First-principles data

* low-density a-InGaZnO4 (ρ = 5.24 g/cm³), O atom (bonded to 3 In; to 4 In without the defect; 3.73 Å from the defect) at interstitial H (charge -1; as a hydroxyl; nearest metals Zn at 2.4 Å, Zn at 2.4 Å, Ga at 2.6 Å, In at 2.9 Å and In at 3.5 Å): r²SCAN (remark: not checked against measurements; a learned potential made the glass; it may ionize in a larger cell; metals trap two of the electrons, and in HSE06 such forms are almost never as stable as charge +1; without the cell's charged background, about 0.2 eV higher per unit of positive charge; with the core hole its sign may differ) O 1s binding energy shift in the initial-state approximation, relative to the O mean in the pristine film -0.82 eV, O 1s binding energy shift in the initial-state approximation, relative to the same atom without the defect -0.82 eV